Calculated properties

B2GP-PLYP-D3(BJ)//ωB97X-D3(BJ) gives the gas-phase electron-impact dissociative ionization Hf(NCO)₄ + e⁻ → NCO⁺ + Hf(NCO)₃ + 2e⁻ (remark: not checked against measurements) a thermochemical threshold energy at 0 K of 17.44 eV.
r2SCAN-D4//ωB97X-D3(BJ) gives the process e⁻ + MoCl₅(OH) → MoCl₅⁻ + OH (DEA, gas phase) (remark: not checked against measurements) a thermochemical threshold energy at 0 K of -1.66 eV.
ωB97M-V//ωB97X-D3(BJ) gives the gas-phase dissociative ionization e⁻ + SiH2(OMe)2 → SiH(OMe)2 + H⁺ + 2 e⁻ (remark: not checked against measurements) a thermochemical threshold energy at 0 K of 17.51 eV.
CCSD(T)//ωB97X-D3(BJ) predicts that H⁺ fragment ion production via e⁻ + H₂CN → HCN + H⁺ + 2e⁻ in the gas phase (parent molecule: methaniminyl radical) (remark: not checked against measurements) has a thermochemical threshold energy at 0 K of 14.67 eV.
B2GP-PLYP-D3(BJ)//ωB97X-D3(BJ) predicts that the gas-phase electron-impact dissociative ionization C₂H₃F + e⁻ → CH₂⁺ + CHF + 2e⁻ (parent molecule: fluoroethylene) (remark: this method's mean absolute error is over its lab check's limit) has a thermochemical threshold energy at 0 K of 17.22 eV.
PBE0-D3(BJ)//ωB97X-D3(BJ) gives the electron-attachment-induced cleavage of vapor-phase SnF₄(OH₂) into neutral SnF₃(OH₂) and the atomic fluorine anion (remark: not checked against measurements) a thermochemical threshold energy at 0 K of 1.32 eV.
r2SCAN-D4//ωB97X-D3(BJ) predicts that the gas-phase dissociative ionization e⁻ + Si(NMe2)2 → Si(NMe2) + NMe2⁺ + 2 e⁻ (remark: not checked against measurements; a ground state's spin is unsure; the ion is taken intact, though it has a lower isomer) has a thermochemical threshold energy at 0 K of 11.87 eV.
B2GP-PLYP-D3(BJ)//ωB97X-D3(BJ) predicts that the gas-phase dissociative ionization e⁻ + SiFBrI2 → SiBrI2⁺ + F + 2 e⁻ (remark: not checked against measurements) has a thermochemical threshold energy at 0 K of 13.42 eV.
ωB97M-V//ωB97X-D3(BJ) gives the gas-phase dissociative ionization e⁻ + IrO3 → IrO2⁺ + O + 2 e⁻ (remark: not checked against measurements; the double hybrid and the other functionals disagree) a thermochemical threshold energy at 0 K of 14.73 eV.
r2SCAN-D4//ωB97X-D3(BJ) predicts that electron-induced heterolytic cleavage of an isolated CF₂ICF₂I molecule into CF₂I⁺ and CF₂I⁻ ions (parent molecule: tetrafluoro-1,2-diiodoethane) (remark: not checked against measurements) has a thermochemical threshold energy at 0 K of 9.13 eV.
PBE0-D3(BJ)//ωB97X-D3(BJ) gives the gas-phase dissociative ionization e⁻ + 4-MeC6H4NH2 → C6H6N⁺ (SMILES Nc1cc[c]cc1) + CH3 + 2 e⁻ (parent molecule: 4-methylaniline) a thermochemical threshold energy at 0 K of 11.86 eV.
r2SCAN-D4//ωB97X-D3(BJ) predicts that the gas-phase dissociative ionization e⁻ + SiMe2(OMe) → SiMe2⁺ + OCH3 + 2 e⁻ (remark: not checked against measurements) has a thermochemical threshold energy at 0 K of 11.33 eV.
r2SCAN-D4//ωB97X-D3(BJ) gives the gas-phase dissociative ionization e⁻ + TiCp(NH2)2 → Ti(NH2)2 + Cp⁺ + 2 e⁻ (remark: not checked against measurements) a thermochemical threshold energy at 0 K of 12.29 eV.
B2GP-PLYP-D3(BJ)//ωB97X-D3(BJ) gives the gas-phase dissociative electron attachment e⁻ + AsO2H → AsO2 + H⁻ (remark: not checked against measurements) a thermochemical threshold energy at 0 K of 1.88 eV.
ωB97M-V//ωB97X-D3(BJ) predicts that the gas-phase dissociative electron attachment e⁻ + Se(OH)(OiPr) → Se(OH)⁻ + OiPr (remark: not checked against measurements) has a thermochemical threshold energy at 0 K of 0.75 eV.
CCSD(T)//ωB97X-D3(BJ) predicts that the process e⁻ + MoO(OH) → MoO⁻ + OH (DEA, gas phase) (remark: not checked against measurements; some of this molecule's thresholds have a large triples correction; a ground state's spin is unsure) has a thermochemical threshold energy at 0 K of 3.79 eV.
ωB97M-V//ωB97X-D3(BJ) predicts that the gas-phase dissociative ionization e⁻ + YMe → Y + CH3⁺ + 2 e⁻ (remark: not checked against measurements; an atom's spin-orbit lowering may be too small) has a thermochemical threshold energy at 0 K of 12.57 eV.
r2SCAN-D4//ωB97X-D3(BJ) gives the electron-attachment-induced cleavage of vapor-phase CHF₂CF₂CH₂F into neutral CHF₂CF₂CH₂ and the atomic fluorine anion (parent molecule: 1,1,2,2,3-pentafluoropropane) (remark: not checked against measurements) a thermochemical threshold energy at 0 K of 1.21 eV.
PBE0-D3(BJ)//ωB97X-D3(BJ) gives the gas-phase dissociative electron attachment e⁻ + 1-C4H8 → CH3CH2CHCH + H⁻ (parent molecule: 1-butene) (remark: not checked against measurements) a thermochemical threshold energy at 0 K of 3.99 eV.
ωB97M-V//ωB97X-D3(BJ) gives the gas-phase dissociative electron attachment e⁻ + Ru(allyl)I → Ru(allyl)⁻ + I (remark: not checked against measurements; a ground state's spin is unsure; spin-contaminated; lacks the spin-orbit correction) a thermochemical threshold energy at 0 K of 2.87 eV.
B2GP-PLYP-D3(BJ)//ωB97X-D3(BJ) gives the gas-phase dissociative ionization e⁻ + GeMeBr2 → GeMeBr + Br⁺ + 2 e⁻ (remark: not checked against measurements) a thermochemical threshold energy at 0 K of 13.76 eV.
CCSD(T)//ωB97X-D3(BJ) gives the gas-phase electron-impact dissociative ionization e + AsO(OH)₂ → As(OH)₂⁺ + O + 2e (remark: not checked against measurements) a thermochemical threshold energy at 0 K of 11.12 eV.
CCSD(T)//ωB97X-D3(BJ) predicts that the gas-phase ion-pair formation e⁻ + VO(NH2)2 → VO(NH2)⁺ + NH2⁻ + e⁻ (remark: not checked against measurements; some of this molecule's thresholds have a large triples correction) has a thermochemical threshold energy at 0 K of 10.86 eV.
r2SCAN-D4//ωB97X-D3(BJ) gives the gas-phase dissociative electron attachment e⁻ + SnOBr → SnO + Br⁻ (remark: not checked against measurements) a thermochemical threshold energy at 0 K of -1.73 eV.